r2SCAN meta-GGA run on NaAgBeSiS₄ in I4̄ finished: E_f = -0.9 eV/atom
HSE06 hybrid DFT run on Bi₄(TeO₃)₄ICl₃ in P1 finished: cell volume per atom = 21 Å³ per atom
r2SCAN meta-GGA run on Fe4CoSiB2 in I4/mcm finished: rigidity modulus = 110 GPa, E = 280 GPa
r²SCAN+rVV10 run on Cs₂PbC₁₄Bi₆ in P1 finished: net magnetization = 0.0 μ_B/atom